DFT results

Task: estimate the DFT (PBEsol) result for Zr2GeSiO8 (No. 82).
Answer: lattice parameter a 4.805 Å, c 10.50 Å, calculated density 5.630 g/cm3, mean nearest-neighbour distance 1.790 Å and average distance d_avg from Zr to the 8 nearest atoms 2.200 Å

Q: What does r2SCAN meta-GGA give for W3MoSi8 (No. 65)?
A: The lattice parameter a is 4.540 Å, the length of lattice vector b is 7.808 Å and the c is 9.085 Å.